First-principles data

Ru2Br3I3 (Amm2), -1.2% biaxial strain in the (100) plane; PBE+D3(BJ); longest Ru bond length in the first coordination shell: 3.011 Å; strain along the (100) plane normal: 0.289 %
InGaS2 (P3m1, trigonal); PBE+D3(BJ); volume: 23.7 Å³/atom
BaSr2Hf3O9 (P-3m1); SevenNet-l3i5 (machine-learned potential); volume: 14.4 Å³/atom
ZrHf3O8 (Cmmm), +5.4% shear strain between [001] and [100]; GGA-PBE; elastic strain energy: 11.85 meV per atom; shear stress: 5.478 GPa
RbAuSe (Cmcm), +3% shear strain between [001] and [010]; PET-OMAD-S (machine-learned potential); elastic strain energy: 1.068 meV per atom; shear stress: 0.370 GPa
ThPb2 (P4/nmm, tetragonal); PET-OMat-S (machine-learned potential); incompressibility: 58 GPa
TiTaNbRu3 (Pmm2, orthorhombic), biaxially strained by -2.25% in the (001) plane; PET-OMAD-S (machine-learned potential); volume: 14.8 Å³/atom
YGa5N6 (P2/m, monoclinic); LAK; conduction-band effective mass: 0.22 m_e
In3GaS4, 2D form; GGA-PBEsol; calculated lowest direct bandgap: 2.048 eV
Ta2NbC3 (P-3m1, trigonal), under 6 GPa pressure; PET-MAD-S 1.6 (machine-learned potential); volume: 10.9 Å³/atom
MnCoAlSi (F-43m, cubic), -0.75% uniaxial strain parallel to [111]; optB88-vdW; volume: 11.2 Å³/atom
Hf2Ti2VN5 (I4mm, tetragonal); GGA-PBEsol; mean density of states in a window of roughly ±0.2 eV centred on EF: 0.469 states/eV per atom
SbGaNAs (R3m); GGA-PBE; mean density of states in a window of roughly ±0.2 eV centred on EF: 0.389 states/eV per atom; average electron speed at the Fermi level: 5.424 10⁵ m/s
VWTe4, 2D form, at the lattice parameters of TaWTe4; GGA-PBEsol; ⟨dNN⟩: 2.688 Å; out-of-plane distance between the outermost atoms: 3.577 Å; mean bond length between the V site and its 6 nearest neighbours: 2.684 Å
GaB2N2As (P3m1, trigonal), under 10 GPa pressure; GGA-PBEsol; mean density of states in a window of roughly ±0.2 eV centred on EF: 0.067 states/eV per atom
Ag2Cu2Al (Immm, orthorhombic), biaxially strained by -1.2% in the (100) plane; LDA; mean density of states in a window of roughly ±0.2 eV centred on EF: 0.274 states/eV per atom